PBE0 run on HfSiO4 (I41/amd), F on O's site next to a vacancy of Si (remark: F_O–v_Si(+1) can rearrange into a lower defect; the host may rearrange around F_O–v_Si(+1); the host may rearrange around F_O–v_Si(0); F_O–v_Si can rearrange into a lower defect) finished: ε(0/+1) − E_v = 2.23 eV